Task: estimate the TM result for Ga_Mo in A15 SnMo3 (Pm-3n) (on 1 of 24 sublattice sites) (remark: doubtful: it includes the strain energy of another functional's geometry).
Answer: substitution energy 0.94 eV

Task: estimate the DFT (PBEsol) result for W_Ti in TiZrGe (I4/mmm) (on 1 of 10 sublattice sites).
Answer: substitution energy 0.38 eV

Q: What does r2SCAN meta-GGA give for Mg_Zn (next to 3 In and 6 Sc) in InZnSc (P31m) (on 1 of 9 sublattice sites)?
A: The substitution energy is 0.57 eV.

Q: What does HSE06 hybrid DFT give for Sr_Mg in layered hexagonal MoMgN2 (on 1 of 8 sublattice sites)?
A: The substitution energy is 2.82 eV.

Q: What does HSE06 hybrid DFT give for Sn_Ta (site 1 of 2) in TaTiC (R3m) (on 1 of 8 sublattice sites)?
A: The substitution energy is 2.95 eV.

Task: estimate the DFT (PBEsol) result for Cu_Co in CoCrV2 (P4/mmm) (on 1 of 8 sublattice sites).
Answer: substitution energy 0.82 eV

Q: What does DFT (PBEsol) give for Ge substituting for Sb in RhSbSe (P213) (1 in 16) (remark: doubtful)?
A: The substitution energy is 0.78 eV.

Q: What does r2SCAN-L give for Re_Ta in MoTaN (P4/nmm) (on 1 of 8 sublattice sites) (remark: doubtful: it includes the strain energy of another functional's geometry)?
A: The substitution energy is 3.29 eV.

Task: estimate the r2SCAN meta-GGA result for Sr_La in YLaO3 (P-6m2) (on 1 of 6 sublattice sites).
Answer: substitution energy 3.48 eV

Task: estimate the MS1 result for Se_O (next to 1 Nb and 2 Ru) in NbRuO4 (P-421m) (on 1 of 16 sublattice sites) (remark: doubtful: it includes the strain energy of another functional's geometry).
Answer: substitution energy 4.09 eV

Task: estimate the vdW-DF2 result for Ti_Cr in Cr2PdTe4 (I41/amd) (on 1 of 8 sublattice sites) (remark: doubtful: it includes the strain energy of another functional's geometry).
Answer: substitution energy -1.19 eV

Q: What does MACE-MPA-0+D3(BJ) (machine-learned potential) give for P substituting for Te in tetradymite (Bi2Te2S) (R-3m) (1 in 14)?
A: The substitution energy is 1.14 eV.

Q: What does PET-OMAD-S (machine-learned potential) give for Ga substituting for B in CaPt3B (P-6m2) (1 in 6)?
A: The substitution energy is 0.02 eV.

Task: estimate the SevenNet-l3i5 (machine-learned potential) result for Cd_Al (site 2 of 2) in Al2B4N5As (R3) (on 1 of 8 sublattice sites).
Answer: substitution energy 4.05 eV

Task: estimate the r2SCAN+D3(BJ) result for Sn_Zr in scheelite-type ZrSiO4 (on 1 of 8 sublattice sites).
Answer: substitution energy 6.54 eV

Task: estimate the r2SCAN meta-GGA result for Al_Zn in ZnRh4Hf2Sc (R-3m) (on 1 of 4 sublattice sites).
Answer: substitution energy -0.64 eV

Q: What does r2SCAN meta-GGA give for Se_As in CoAsTe (P213) (on 1 of 16 sublattice sites)?
A: The substitution energy is 0.09 eV.

Task: estimate the SOGGA11 result for P substituting for O (2-fold site) in In2Ti2O7 (C2/m) (1 in 21) (remark: doubtful: it includes the strain energy of another functional's geometry).
Answer: substitution energy 6.36 eV

Q: What does r2SCAN+rVV10 give for Ga_Si in LaKSiSe4 (P21) (on 1 of 4 sublattice sites) (remark: doubtful: it includes the strain energy of another functional's geometry)?
A: The substitution energy is 0.90 eV.

Task: estimate the BEEF-vdW result for Al_Mo in scheelite-type MoSrO4 (on 1 of 4 sublattice sites).
Answer: substitution energy 4.98 eV

Q: What does DFT (PBEsol) give for Cl_B in Ni2PdB (Cmcm) (on 1 of 6 sublattice sites)?
A: The substitution energy is 2.85 eV.

Q: What does DFT (PBEsol) give for Ba_Sr in CuSr2O3 (Immm) (on 1 of 10 sublattice sites)?
A: The substitution energy is 0.52 eV.

Q: What does MACE-MPA-0 (machine-learned potential) give for Pb_Ti in D019 AlTi3 (on 1 of 18 sublattice sites)?
A: The substitution energy is 0.99 eV.

Q: What does PET-MAD-S 1.6+D3(BJ) (machine-learned potential) give for C substituting for Ge (site 1 of 5) in Sn5Ge5Si2 (P3m1) (1 in 15)?
A: The substitution energy is 1.96 eV.